DFT results

When an O atom (bonded to 2 In and 1 Ga; 3.28 Å from the defect) at an O vacancy (charge +2; the missing O was bonded to 2 In, 1 Ga and 1 Zn; nearest metals Zn at 2.1 Å, In at 2.5 Å, In at 2.5 Å, Ga at 2.7 Å and In at 3.5 Å) in non-crystalline In–Ga–Zn oxide with [In]:[Ga]:[Zn] = 3:1:1 is calculated with LAK on r2SCAN geometries (remark: such values missed their lab check; a learned potential made the glass; includes a lasting rearrangement of the glass), the oxygen-17 quadrupolar coupling C_Q is 2.69 MHz.

We ran transition-state theory on rev-vdW-DF2//r2SCAN+rVV10 on the reaction O-MoCl4* + H2O → O-MoCl3(OH)* + HCl (co-reactant's ligand exchange; following O-H* + MoCl5 → O-MoCl4* + HCl; the grafted Mo is bonded to one O of the surface) on α-cristobalite SiO2(101) with 4.9 single silanols per nm² (1.63 nm² cell) (remark: r2SCAN+rVV10 missed its lab check on barriers; a lower path may exist; the products lie above the transition state) and found that its log10 of the rate constant in s⁻¹ from the adsorbed state at 400 °C is 6.4.

When gaseous WHBr5 is calculated with PBE0-D3(BJ), the permanent electric dipole moment is 1.17 D, the energy of the highest occupied molecular orbital is -7.60 eV, the computed ε_LUMO − ε_HOMO is 3.00 eV, the ZPE is 33.8 kJ/mol, the molar entropy under standard conditions of pressure, 298 K is 473 J/(mol K) and the harmonic frequency of the mode with the highest IR intensity is 265 cm-1.

In experiments on V (Im-3m), the electron–phonon coupling constant is 0.6 (empirical, from tunnelling, Tc and specific heat). When V in Im-3m is calculated with DFT (r2SCAN) (remark: not checked against measurements; the phonons aren't converged), the λ is 1.88, the transport lambda from the Eliashberg transport spectral function, 2∫α²_trF(ω)/ω dω is 1.78 and the ω_log is 14.5 meV.